{"formula": "BeZn₂S₂Se", "sg": "P3m1, No. 156", "case": "+3% biaxial (0001) strain at constant perpendicular cell length", "xc": "DFT (PBEsol)", "E(ε) − E(0) [meV/atom]": 16.86, "average of the two in-plane principal stresses (tension taken as positive) [GPa]": 4.726}
{"formula": "cubic cadmium fluoride", "case": "-1.6% (001) biaxial strain", "xc": "DFT (PBEsol)", "E(ε) − E(0) [meV/atom]": 4.246, "average of the two in-plane principal stresses (tension taken as positive) [GPa]": -3.237}
{"formula": "diamond-cubic Ge", "sg": "Fd-3m", "case": "+1.5% biaxial strain in the (001) plane, other dimensions held", "xc": "PW91", "E(ε) − E(0) [meV/atom]": 4.382, "average of the two in-plane principal stresses (tension taken as positive) [GPa]": 1.953}
{"formula": "Mg3ZnO4", "sg": "Pm-3m", "case": "-2% biaxial strain in the (001) plane", "xc": "PET-MAD-S 1.6 (machine-learned potential)", "E(ε) − E(0) [meV/atom]": 8.056, "average of the two in-plane principal stresses (tension taken as positive) [GPa]": -7.246}